DFT results

HSE06 at r²SCAN's lattice gives a defect pair of a C vacancy and a substitutional S impurity at the C site in 4H-silicon carbide (4H polytype, charge +2, Cs symmetry, atom: the defect's S, with 4 Si as neighbours) an Einstein frequency along the stiffest axis (all other atoms fixed) of 405 cm^-1.
r²SCAN predicts that a defect pair of an O self-interstitial and a substitutional Si impurity at the Y site in cubic yttrium oxide (charge +1, C1 symmetry, atom: the defect's Si, with 4 O as neighbours) has an Einstein frequency along the stiffest axis (all other atoms fixed) of 650 cm^-1, an Einstein wavenumber along the intermediate principal axis (all other atoms fixed) of 629 cm^-1 and a single-atom vibrational frequency in the softest direction with all other atoms frozen of 518 cm^-1.